Computed values

| crystal | space group | case | method | remark | result | experiment |
|---|---|---|---|---|---|---|
| trigonal PtSeTe | P3m1 | neutral Pt vacancy (V_Pt) (site 3 of 5), 45-atom cell, chemical potentials of the pure elements | HSE06+D3(BJ) | doubtful: it includes the strain energy of another functional's geometry | formation energy 3.0 eV | - |
| RbKAuAs | Ama2 | Cd substituting for Au, 1 in 8 | r2SCAN | doubtful | substitution energy 1.2 eV | - |
| monoclinic AlIn6Sb7 | Cm | Ge substitutional on In (Ge_In) (site 4 of 6), 1-in-18 replacement | LDA | doubtful: it includes the strain energy of another functional's geometry | substitution energy 1.0 eV | - |
| BaCaMg2P2H2 | Imma | - | vdW-DF3-opt2 | doubtful: it includes the strain energy of another functional's geometry | energy of mixing from BaMgPH and CaMgPH in the P4/nmm structure 12.95 meV/atom | - |
| (010) monoclinic TiHfSiGe surface | P2_1/m | slab thickness = 5.5 Å | r2SCAN | - | work function 4.0 eV | - |
| (101) tetragonal Al3NiRu2 surface | P4/mmm | slab thickness = 8.4 Å | PBEsol | - | density of states within about 0.2 eV of the Fermi level 0.649 states/eV per atom | - |
| monoclinic Zr4Sc | C2/m | neutral H interstitial (H_i), supercell of 30 atoms, under scandium-rich conditions | PBEsol | - | formation energy -0.8 eV | - |
| LaSnSe | I4/mmm | neutral Se interstitial, 30-atom cell, from the pure elements | r2SCAN | doubtful | formation energy -0.5 eV | - |
| Hg5ZnS6 | P3m1 | - | PBEsol0 | - | calculated widest gap near the Fermi level 1.163 eV; calculated gap between filled and empty levels 1.163 eV | - |
| Fe5Ga3 | Cmmm | neutral H interstitial, 32-atom cell, Fe-rich | r2SCAN+rVV10 | doubtful: it includes the strain energy of another functional's geometry | formation energy 0.4 eV | - |
| trigonal Fe3Sr3Si2SbO14 | P321 | Zn substitutional on Fe (Zn_Fe), 1-in-6 replacement | PBEsol | not the ground state; doubtful: two programs disagree under PBEsol | substitution energy -0.1 eV | - |
| (110) cubic ZnAuGe surface | F-43m | slab thickness = 10.7 Å | r2SCAN | - | surface energy 0.8 J/m2 | - |
| In8Al | I4/mmm | (100) surface, 10.1 Å film | PET-MAD-S 1.6 (machine-learned potential) | - | surface energy 0.4 J/m2 | - |
| (10-10) rhombohedral Mo3V3Si2 surface | R32 | slab thickness = 5.8 Å | r2SCAN+D3(BJ) | - | work function 4.2 eV | - |
| hexagonal Au2Pd3Sr | P6/mmm | neutral Au-on-Pd antisite defect (Au_Pd), periodic cell with 36 atoms | r2SCAN+SOC | - | density of states within about 0.4 eV of the Fermi level 0.500 states/eV per atom | - |
| orthorhombic silver(I) sulfide (Ag2S) | P2_12_12_1 | (001) facet, slab thickness = 10.6 Å | PBEsol | - | calculated smallest direct gap 0.414 eV | bulk Ag2S (P21/c): band gap 0.9 eV (300 K) |